Simulation summary

Task: estimate the r2SCAN+rVV10 result for Cs(110) (Im3̄m) deposited on Ca₂Ge(100) (Pnma) (remark: this method failed a lab check: work of separation).
Answer: work of separation 0.350 J/m²

Task: estimate the HSE06 with r2SCAN's spin-orbit shift result for LaOCl on MoSeTe.
Answer: calculated lower sheet's gap 1.59 eV and calculated upper sheet's gap 5.90 eV

Task: estimate the r2SCAN+rVV10 with HSE06 band edges result for a LiCl(100) (Fm3̄m)/AgInS₂(101) (I4̄2d) heterostructure.
Answer: valence offset (film less substrate) -2.64 eV and conduction offset (film less substrate) 3.80 eV

Task: estimate the r2SCAN+rVV10 with HSE06 band edges result for Ba₃V₂O₈(0001) (R3̄m) with a Sb(0001) (R3̄m) overlayer (remark: this method failed a lab check: a barrier's change between two metals on one substrate).
Answer: electron barrier 3.63 eV and hole barrier 1.71 eV

Task: estimate the r2SCAN+rVV10 with HSE06 band edges result for CaI₂(0001) (P3̄m1) with an Al(110) (Fm3̄m) overlayer (remark: this method failed a lab check: a barrier's change between two metals on one substrate).
Answer: electron barrier 1.29 eV and hole barrier 2.99 eV

Task: estimate the r2SCAN+rVV10 with HSE06 band edges result for a Ge₂As₂Te₅(0001) (P3̄m1)/Al₂O₃(0001) (R3̄c) heterostructure.
Answer: valence offset (film less substrate) 1.90 eV and conduction offset (film less substrate) -5.85 eV

Q: What does r2SCAN+rVV10 give for ZrW₂(100) (Fd3̄m) deposited on Rh₂O₃(100) (Pbcn) (remark: this method failed a lab check: work of separation)?
A: The work of separation is 5.55 J/m².

Q: What does r2SCAN+rVV10 give for MoO₂(101̄) (P2₁/c) deposited on Li₂PdO₂(001) (Immm), fit 2?
A: The shortest distance across is 1.93 Å and the interface dipole is 0.647 eV.